Computed values

Formula & Space group & Functional & Remark & Result \\
\hline
Mg$_{4}$TeS$_{3}$ & Amm2 & SOGGA & - & m$_{h}$* (harmonic average over directions) 0.540 mₑ; ω$_{max}$(Γ) of the simulation cell 359.5 cm-1 \\
Zn$_{2}$Cd$_{3}$S$_{3}$Te$_{2}$ & I-4m2 & N12 & doubtful & m$_{h}$* (harmonic average over directions) 0.267 mₑ \\
Mg3HgTe2Se2 & Cmm2 & PBEsol+D3 & doubtful & m$_{h}$* (harmonic average over directions) 0.286 mₑ \\
TiSi$_{3}$C$_{4}$ & Cm & GGA-PBEsol & - & m$_{h}$* (harmonic average over directions) 1.236 mₑ; isotropic shear modulus μ (Hill approximation) 112.5 GPa; modulus of elasticity (Hill average) 284.7 GPa; Poisson's ratio ν$_{H}$ in the Hill approximation 0.266; speed of sound (longitudinal, polycrystalline) 10.16 km s⁻¹ \\
NaMnCl3 & R-3 & GGA-PBEsol & doubtful & m$_{h}$* (harmonic average over directions) 4.181 mₑ \\
Li$_{2}$BrI & Cm & DFT-LDA & doubtful & m$_{h}$* (harmonic average over directions) 1.181 mₑ \\
Sn$_{8}$Se$_{5}$S$_{3}$ & P1 & rev-vdW-DF2 & - & m$_{h}$* (harmonic average over directions) 0.228 mₑ; formation energy referenced to the Cmc21 phases of SnS and SnSe 5.628 meV/atom \\
KSeO$_{4}$F & P-1 & r²SCAN & doubtful & m$_{h}$* (harmonic average over directions) 7.393 mₑ \\